First-principles data

r2SCAN+rVV10 predicts that Al(Hf) substitutional point defect at the 180° domain wall with (010) wall plane in FE orthorhombic Pca2_1 HfO2 (tetragonal pattern maintained, polar layers aligned, -1% biaxial strain orthogonal to the polar axis, defect charge q = -1, located at (0, 0, 0) of the non-polar parent cell, one defect per 53 Å² of wall, oxygen staying within its cation tetrahedron as the wall moves) (remark: not checked against measurements) has a ΔE‡ for motion of the undefected domain wall, same area of wall of 0.213 eV.
detailed balance with unit sticking on rev-vdW-DF2 gives cyclo[CH(CH3)CH2CH2CH2CH2] adsorbed on Ir(100) (remark: this method missed its lab check on binding energies) a log10(k_des/s⁻¹) at 200 °C of 7.7, a log10(k_des/s⁻¹) at 300 °C of 9.2 and a log10(k_des/s⁻¹) at 400 °C of 10.3.
r2SCAN gives an In atom (with a share of the trapped electrons; neighbours O at 2.12, 2.19, 2.19, 2.32 and 2.34 Å; nearest metal In at 2.87 Å; 2.07 Å from the defect) at an O vacancy holding one H (charge -1; as H on metal; the missing O was bonded to 3 In; nearest metals In at 1.8 Å, In at 2.1 Å, In at 2.7 Å, In at 3.5 Å and In at 3.6 Å) in amorphous ternary oxide containing indium and zinc in a mole ratio of 2 to 1 (remark: not checked against measurements; a learned potential made the glass; it may ionize in a larger cell; metals trap two of the electrons, and in HSE06 such forms are almost never as stable as charge +1; without the cell's charged background, about 0.2 eV higher per unit of positive charge; with the core hole its sign may differ) an initial-state contribution to the In 1s binding energy shift from the average over In atoms in the defect-free film of -0.05 eV and an initial-state In 1s core-level binding energy shift relative to the same atom in the defect-free structure of 0.26 eV.
optB88-vdW//rev-vdW-DF2 predicts that the reaction Al(CH3CH(CH2)CH3)(Me-amd)* → Al(Me-amd)* + CH3CH(CH2)CH3* on Al-terminated NiAl(100) (Me-amd: N,N'-dimethylacetamidinate) (remark: this method puts whole depositions too far uphill) has a ΔE_rxn (species adsorbed separately) of -0.01 eV.
HSE06 predicts that Al on Ga's site next to Ca on Ga's site in beta-Ga2O3 (C2/m) (charge +1, spin 1, on the Ga site with 6 O at a mean 2.00 Å and the Ga site with 6 O at a mean 2.00 Å, about C1 symmetry, nucleus: O with 1 Ga at 1.92 Å, 1 Al at 1.96 Å and 1 Ca at 2.31 Å, 3.71 Å from the atom with the most spin) has a p contribution to the site's PAW-sphere spin magnetisation of 0.665 electrons.
r2SCAN on HSE06 geometries gives S on Si's site next to Sn on Si's site in diamond cubic Si (Fd-3m) (charge +1, spin 1/2, about C3v symmetry, nucleus: Sn with 3 Si at 2.53 Å and 1 S at 2.65 Å, part of the defect, 4.03 Å from the atom with the most spin) (remark: probably depends on the cell's size; the isotropic part lacks core polarization) an isotropic ¹¹⁹Sn hyperfine coupling constant A_iso of 33.1 MHz and an anisotropic ¹¹⁹Sn hyperfine coupling constant b (A∥ = a + 2b) of -48.4 MHz.
RPBE on r2SCAN geometries gives an osmium dopant on a hafnium site in hafnium(III) nitride (HfN) (#225) (remark: not checked against measurements) a solution energy of Os relative to bulk Os and bulk Hf of 5.15 eV.
PBEsol predicts that the band of the symmetric C-H stretch of CH3 bonded to O (3 modes per cell) at the reacting site after the step Hf-O-H* + Ti(OMe)4 → Hf-O-Ti(OMe)3* + MeOH (earlier: HfCl4 binds at O-H and loses Cl as HCl, then H2O replaces the grafted group's Cl with OH, releasing HCl (three times)) on alpha-cristobalite SiO2 (101) surface carrying 4.9 × 10¹⁴ single silanols/cm² (computational cell 1.6 nm² in area) (remark: not checked against measurements; the product may have lower forms) has an integrated IR absorption intensity per cell, polarised along the surface normal of 61 km/mol.
optB88-vdW//rev-vdW-DF2 gives the reaction CH3CH2I* → CH2CH2I* + H* on Rh(111) precovered with 2.5 Me-amd per nm² (1.57 nm² cell, Me-amd: N,N'-dimethylacetamidinate) (remark: the same calculation in rev-vdW-DF2 missed its lab check on clean surfaces' barriers; a reactant or product has no intact minimum; the clean surface's cell may differ in width) an ETS(covered) − ETS(clean), both relative to the gas phase of 1.01 eV.
PBEsol ΔSCF on HSE06+D3(BJ) geometries predicts that an O atom (bonded to 3 Hf at 2.00 to 2.20 Å; 1.1 Å from the defect's centre; 3.4 Å into the amorphous HfO2 from the interface) at an O vacancy (charge +2; 4.2 Å into the amorphous HfO2 from the interface) in a stack of amorphous HfO2 on monolayer WSe2 (remark: atoms' shifts narrowly missed their lab check; one small model of the interface; atoms move off their sites) has an O 1s core-level shift with respect to the mean binding energy in the interior of a-HfO2 without the defect of 0.25 eV, an O 1s ΔBE (initial-state part, ref. mean BE inside a-HfO2 without the defect) of 0.26 eV and an O 1s final-state shift, referenced to the mean peak position in the interior of the pristine amorphous HfO2 of -0.01 eV.
PBEsol + non-self-consistent spin-orbit coupling on rescaled r2SCAN geometries gives a free-standing 1.7 nm thick (110) film of AuAl2 (Fm-3m) (8 atomic layers, 300 K, current along [1-10]) (remark: not checked against measurements) a Sharvin conductance per unit width of 13.4 G₀/nm, a ballistic conductance per unit cross-sectional area of 0.611 ×10¹⁵ S/m², a specific ballistic conductance (G/A) divided by its bulk value of 0.917 and an electrical conductivity normalized to the bulk value for the same constant relaxation time of 0.721.
r2SCAN+rVV10 gives a parallel bilayer van der Waals heterostructure of CdCl2 on HfSe2 undergoing interlayer sliding from AbC AbC to AbC BcA (stacking notation starts at the bottom, capitals mark anions, common in-plane lattice imposed on the layers) (remark: not checked against measurements) a lattice parameter a of 3.769 Å, a HfSe2 layer strain (biaxial) of 0.54 %, a CdCl2 layer strain (biaxial) of -1.15 %, a change in the electrostatic potential jump, upper minus lower vacuum of -37.9 mV, a half the magnitude of the change in 2D out-of-plane polarization on switching of 0.168 pC/m and an interlayer binding energy in AbC AbC stacking of 13.80 meV/Å².
LC-ωPBE-D3(BJ)/SMD//B3LYP-D4 predicts that the aqueous peroxyacetic-acid/HF oxidation of the Si-Ge bond in Si(OH)3-GeH3 (a SiGe cluster model) (stepwise oxidation by 1 molar preassociated etchant with 3 added explicit waters) (remark: this method missed its lab check) has a ΔG of the reactant complex vs. separated reactants (25 °C) of 14.6 kJ/mol, a Gibbs energy of activation for TS1 measured from the separated reactants (Si-O formation and H transfer, 25 °C) of 69.1 kJ/mol, a ΔGIM relative to the sum of the isolated reactants (adduct intermediate, T = 25 °C) of 62.2 kJ/mol, a relative Gibbs energy of TS2 at 25 °C (forming Ge–O, breaking Si–Ge and O–O, separated reactants = 0) of 100.8 kJ/mol and a relative free energy of the product complex (PC) at 25 °C, with the sum of the isolated reactants set to zero of -472.7 kJ/mol.
r2SCAN predicts that chromium at the coincidence-lattice interface of rhodium (111) with the titanium-terminated (111) face of TiN (one solute per 1.00 nm² of interface, lattice-matched at 16:13 surface cells with a 13.9° twist, mismatch strain of -0.4% and -0.4% taken up by TiN) (remark: this method missed its lab check; an idealized interface, with no sites tried inside the TiN; the conductor would break within itself first) has a change in Griffith work of interfacial separation per solute atom (Rice-Wang, negative if embrittling), solute on the rhodium fracture surface of -0.38 eV and a ΔW_sep (solute on the Rh fracture surface) of -0.06 J/m2.
r2SCAN+rVV10//rev-vdW-DF2 gives SiH2I2 adsorbed on Ni-terminated δ-Ni2Si(100) (axes b < a < c) precovered with 22.9 Ni per nm² (slab area 1.05 × 10⁻¹⁴ cm² per cell) (remark: the same calculation in rev-vdW-DF2 missed its lab check on clean surfaces; may include the slab's own magnetism; it may split as it lands; an adsorbate has partly split; an adsorbed state may be short-lived; it binds differently on the clean surface) a change in E_ads with respect to the pristine surface (positive = less strongly bound) of 1.21 eV.
HSE06 on r2SCAN geometries predicts that an O atom (bonded to 1 Ga and 2 Zn; to 1 Ga and 3 Zn without the defect; 2.16 Å from the defect) at interstitial H (charge -1; as a hydroxyl; nearest metals Zn at 2.4 Å, Zn at 2.4 Å, Zn at 2.4 Å, Ga at 2.6 Å and In at 2.7 Å) in a-InGaZnO (In:Ga:Zn = 1:3:2) (remark: such values missed their lab check; a learned potential made the glass; metals trap two of the electrons, and in HSE06 such forms are almost never as stable as charge +1; includes a lasting rearrangement of the glass) has a ¹⁷O C_Q of 4.56 MHz.
HSE06 predicts that one added water molecule (whole or as two hydroxyls) in amorphous Ga-Zn oxide (Ga:Zn = 1:1) (at a site beside a void where it rests at charge 0 as two hydroxyls, with O bonded to Ga at 1.92 Å, Zn at 2.12 Å, and O bonded to Zn at 2.07 Å, Zn at 2.13 Å, Zn at 2.20 Å, Fermi level at the conduction band minimum, against water vapour) (remark: a learned potential made the glass; not checked against measurements, and a related check on crystals missed; without dispersion; one site in one model; includes a lasting rearrangement of the glass) has an E_f (q = 0) of -1.22 eV.
DD-PBE0 on HSE06 geometries predicts that Sc on Hf's site next to Ta on Hf's site in HfO2 (Pca21) (charge -1, spin 1/2, about C1 symmetry, nucleus: O with 1 Ta at 2.13 Å and 3 Hf at 2.13 to 2.24 Å, 2.13 Å from the atom with the most spin) (remark: the electron may be partly the host's own) has an isotropic ¹⁷O hyperfine constant A_iso of 1.08 MHz, an anisotropic ¹⁷O hyperfine coupling constant b (A∥ = a + 2b) of -3.60 MHz, a nuclear quadrupole coupling constant of ¹⁷O of 0.92 MHz and an atomic spin population (Voronoi partitioning) of 0.041 electrons.
harmonic transition-state theory on r2SCAN+rVV10//rev-vdW-DF2 gives H2O* → OH* + H* on Mo(321) precovered with 3.0 (CH3)3CN/nm² (slab area 1.67 × 10⁻¹⁴ cm² per cell) (remark: the same calculation in rev-vdW-DF2 missed its lab check on clean surfaces' barriers; the layer rearranges into a lower form than its reference; the layer has a lower arrangement that the search missed; counts from the reactant's rearranged layer; the top may be too high, as its layer is in a higher form than the reactant's; the search may have missed a lower arrangement of the layer) a lg(k_fwd/s⁻¹) at 200 °C of 10.8, a lg(k_fwd/s⁻¹) at 300 °C of 11.1 and a lg(k_fwd/s⁻¹) at 400 °C of 11.3.
G0W0@ωB97X-D3(BJ)//ωB97X-D3(BJ) predicts that gaseous ZnClI (name: chloroiodozinc) (remark: not checked against measurements) has a binding energy of occupied level 8 counted down from the HOMO, degenerate levels counted once of 24.9 eV.
HSE06 (partly with r2SCAN force constants) + T-matrix and Boltzmann transport predicts that a carbon dopant on a zinc site in zinc monoselenide (ZnSe) (electrically neutral, 1x10^20 defects/cc) (remark: the same calculation in r2SCAN missed its lab check; from a small supercell, whose images affect the defect strongly) has a lattice thermal conductivity at 300 K with a boundary scattering length of 20 nm of 3.08 W/mK, a lattice thermal conductivity at 300 K with a boundary scattering length of 100 nm of 4.88 W/mK and a lattice thermal conductivity at 300 K with a boundary scattering length of 1000 nm of 6.66 W/mK.
HISS predicts that a cobalt dopant on a silicon site in sinoite (disilicon dinitride oxide) (N↑ − N↓ equivalent to 5 μB at q = 0 and 4 μB at q = -1) has a configuration coordinate displacement ΔQ for the 0/-1 transition of 1.28 amu^½ Å and a ΔR_max between charge states 0 and -1 of 0.12 Å.
r2SCAN+rVV10 predicts that Hf(NEtMe)4 adsorbed on GaN(0001), with NH2 on three in four of the top Ga atoms and NH3 on the rest (0.95 intact molecules per nm²) (remark: the slab has an unscreened polarization field) has a shortest non-bonded adsorbate H to surface H distance of 2.15 Å, a largest Δd(Hf-N) on adsorption of 0.029 Å and a maximum change in C–C bond length upon adsorption of 0.010 Å.
LAK ΔSCF on r2SCAN geometries gives an O atom (neighbours Ga at 1.83 Å (which has 4 O), Zn at 1.93 Å (4 O), Zn at 1.94 Å (4 O)) in amorphous In-Ga-Zn oxide (In:Ga:Zn = 1:1:4) (defect-free, quenched sample 5) (remark: not checked against measurements; a learned potential made the glass) an O 1s XPS binding energy shift vs. the mean over O atoms in the defect-free film of -0.16 eV.
r2SCAN gives a Ga atom (neighbours O at 1.82, 1.83, 1.87 and 1.90 Å; nearest metal Zn at 2.83 Å; 4.61 Å from the defect) at an O vacancy holding one H (charge 0; as H on metal; the missing O was bonded to 4 Zn; nearest metals Zn at 1.9 Å, Zn at 1.9 Å, Zn at 2.2 Å, Zn at 2.7 Å and Zn at 2.9 Å) in amorphous ternary oxide containing gallium and zinc in a mole ratio of 1 to 5 (remark: a learned potential made the glass; it may ionize in a larger cell; this form is never the stable one in HSE06) an integrated s spin density within the atom's PAW sphere of 0.003 electrons, a p spin population ρp inside the atom's PAW sphere of 0.002 electrons and a d-orbital spin population in the atom's PAW sphere of 0.000 electrons.
HSE06 (partly with r2SCAN force constants) + T-matrix and Boltzmann transport gives interstitial Fe in α-Al2O3 (R-3c) (charge +1, 3 unpaired electrons, no free-carrier scattering, averaged over directions) (remark: the same calculation in r2SCAN missed its lab check on dopants that give free carriers; the defect's scattering is probably a little low; leaves out scattering by the defect's spin or reorientation) a 300 K lattice thermal conductivity at a defect density of 1E17 cm-3 of 37.3 W/mK, a lattice component of the thermal conductivity at 300 K with 1 × 10¹⁸ defects per cm³ of 37.1 W/mK, a lattice heat conductivity for 1 × 10¹⁹ defects per cubic centimeter at 300 K of 35.5 W/mK, a κL at 300 K with 1 × 10²⁰ defects/cm³ of 26.9 W/mK and a phononic thermal conductivity at 300 K with 1 × 10²¹ defects per cubic centimetre of 12.9 W/mK.
HSE06 (partly with r2SCAN force constants) + T-matrix gives a hydrogen interstitial in gallium monophosphide (GaP) (charge state -1) (remark: not checked against measurements; the defect's scattering is probably a little low; a charged defect's resonance can depend on the cell's size) a lowest-lying phonon scattering resonance frequency, phase-shift derived, sharp or broad of 2.0 THz.
PBEsol on HSE06 geometries predicts that P on Si's site next to P on Si's site in HfSiO4 (I41/amd) (charge -1, spin 1/2, about C1 symmetry, nucleus: Hf with 8 O at 2.11 to 2.34 Å, 3.78 Å from the atom with the most spin) (remark: this charge is never the stable one) has an atomic spin population (Voronoi partitioning) of 0.027 electrons.
HSE06//r2SCAN+rVV10 gives the fluorinated (110) face of rutile-phase GeO2 with, per square nanometer, 5.6 terminal and 5.6 bridging fluorine atoms and an additional 7.5 adsorbed HF (periodic surface cell, 1.07 nm² in area) (remark: a rebuilt layer, which a real surface needn't reach; sensitive to the slab's thickness) a ΔE_vac vs. the unmodified surface (referenced to the potential deep in the slab) of -0.55 eV.
r2SCAN on PBEsol geometries gives Ta replacing W at a ⟨100⟩ dislocation of edge character in wolfram (W) (#229) (b = ⟨100⟩, line direction ⟨011⟩, slip plane (011), defect spacing of 8.9 Å along the line) (remark: this method missed its lab check) an Eb to the dislocation, positive if attractive of 0.36 eV.
PBE0-D3(BJ)//ωB97X-D3(BJ) gives the gas-phase dissociative ionization e⁻ + Si(OMe)3(acac) → Si(OMe)3⁺ + acac + 2 e⁻ (acac: acetylacetonato) (remark: not checked against measurements) a thermodynamic threshold (T = 0 K) of 10.38 eV.
r2SCAN predicts that P substituting for Cu at the metastable form of the coincidence interface of Al-terminated θ-CuAl2(001) with N-terminated WC-type TaN(0001) (most stable site, one solute atom per 1.08 nm², matched at 3:15 surface cells, rotated by 15°, TaN strained by 0.1% and -3.7%) (remark: an idealized interface, with no sites tried inside the TaN; the clean interface may be only metastable; a lower structure may exist) has a distance between the phosphorus solute and its closest copper neighbor of 2.30 Å, a distance between the phosphorus solute and its closest aluminum neighbor of 2.49 Å and a Voronoi atomic volume of segregated P of 15.3 Å³.